Simulation summary

| crystal | case | functional | remark | result |
|---|---|---|---|---|
| 2H-aluminium nitride | substitutional B on the Al site, neutral defects, 1 × 10²⁰ cm⁻³, 300 K, RTA | PBEsol (partly with r2SCAN force constants) + T-matrix and Boltzmann transport | the same calculation in r2SCAN missed its lab check | cut-off frequency below which phonon modes account for 50% of the lattice heat conduction 4.2 THz; phonon mean free path Λ corresponding to a normalized cumulative thermal conductivity of 50% 390 nm |
| W substituting for Al at the Σ5 (310)[001] symmetric tilt grain boundary in CsCl-type IrAl | one solute atom per 0.85 nm² | r²SCAN | not checked against measurements | segregation energy at the most stable site, relative to a substitutional site in bulk IrAl (negative = favorable segregation) -2.44 eV |
| two-atom system of uncharged Zr and Ag in free space | lowest electronic state found, unrestricted calculation | scalar-relativistic MP2 | unlike r2SCAN's | net unpaired electron count at an internuclear distance of 0.4 Å 1; net unpaired electron count at an internuclear distance of 0.45 Å 3; net unpaired electron count at an internuclear distance of 0.5 Å 5 |
| a-Al₂O₃ (7.2 OH/nm²) | reaction O-H* + MoO2Cl2 → O-MoO2Cl* + HCl at a full inhibitor layer of methanesulfonic acid (bound by MeSO3H + OH* → CH3SO3* + H2O; 3.6 per nm²), less one molecule per cell,, cell footprint 1.11 nm², gas pressure set to 10 Pa | transition-state theory on HSE06-D3(BJ)//r2SCAN+rVV10 | not checked against measurements; one patch of a glass that a learned potential made; the slab has a lower form; with estimated vibrations | log10 of the net turnover frequency in s⁻¹ at 250 °C, neglecting competing reactions 0.8; log10 of the net turnover frequency in s⁻¹ at 400 °C, neglecting competing reactions 0.6; log10 of the net turnover frequency in s⁻¹ at 550 °C, neglecting competing reactions 0.5 |
| aqueous half-reaction [RuOF3(OH)(H2O)] + 2 e⁻ ⇌ [RuF3(OH)3]²⁻ | - | ωB97M-V/SMD//B3LYP-D4 with no outer waters and a literature proton hydration energy | this method missed its lab check; the method's mean absolute error on like measurements is 0.49 V | E° vs SHE 1.59 V |
| the gas-phase dissociative ionization e⁻ + MoO2Cl(NEt2) → MoO2Cl + NEt2⁺ (rearranged) + 2 e⁻ | - | r2SCAN-D4//ωB97X-D3(BJ) | not checked against measurements | thermodynamic threshold energy at 0 K 8.89 eV |
| dried amorphous SiO2, with strained, exposed Si and 1.4 free OH per nm² | C atom (bonded to 3 C and Hf; one of 2 alike) of intact adsorbed Hf(MeCp)2Me(OMe), coverage 0.69 per nm² | HSE06 ΔSCF on r2SCAN+rVV10 geometries | its lab check passed, but had no case like this; one small patch, and a learned potential made the glass; the surface is metastable, as it has a lower form | C 1s binding energy (referenced to the vacuum level of the adsorbate-free surface, calibrated to one measured line) 289.82 eV |
| wurtzite Al₀.₆₇Sc₀.₃₃N alloyed with Si at 4.17% of the metal sites and C at 4.17% of the non-metal sites | zero stress, one Al₃₀Sc₁₆Si₂C₂N₄₆ special quasirandom structure (SQS) | LDA | - | static dielectric constant perpendicular to c at fixed strain 10.10; static relative permittivity εr along c at constant strain 14.61 |